Simulation summary

Ba2ZrS2Te2 (I4/mmm), neutral point defect Te_{i}, 35-atom cell by HSE -> greatest distance moved by any host atom 1.324 angstrom
CdHg2ZnS4(100) (I-42m), 11.5 Å film by HISS+SOC -> computed electronic band gap 2.14 eV
Sc2Si3(100) (Fdd2), 9.0 Å film by DFT-LDA -> N(E) within ~0.2 eV of E_F 0.579 states/eV per atom
Ti3FeRh2 (P4/mmm) by HISS -> computed electronic band gap 0.00 eV
CaNi4Al8 (C2/m), neutral H interstitial, 26-atom cell by GGA-PBEsol -> N(E) within ~0.4 eV of E_F 0.322 states/eV per atom
Ca3Ag2Zn7 (R-3m) by DFT-LDA (remark: doubtful: it includes the strain energy of another functional's geometry) -> formation energy per atom -0.26 eV per atom
WSnS3Te (Imm2) by PET-OMAD-S (machine-learned potential) -> bulk elastic modulus 26 GPa
Y2SiS (I4_1/amd), point defect Cl_{S}, 10% Cl by GGA-PBEsol -> N(E) within ~0.4 eV of E_F 0.246 states/eV per atom
Ba4Mg3 (I4/mmm), point defect Sr_{Ba} (4-fold site), 1 in 20 by r²SCAN -> N(E) within ~0.4 eV of E_F 0.970 states/eV per atom
Ti2CuAl3(10-10) (P6_3/mmc), 4.4 Å film by r2SCAN+D3(BJ) -> net spin moment 0.37 μ_B/atom
Y4ZrSi3 (P-31m) by DFT-LDA -> N(E) within ~0.4 eV of E_F 0.804 states/eV per atom
SnGe3(100) (P2/m), 13.6 Å film, hydrogen-capped by PET-OMat-S (machine-learned potential) (remark: doubtful: a label or description may not fit the structure that was computed) -> excess energy per unit surface area vs. the bulk and free H2 molecules 0.226 J m-2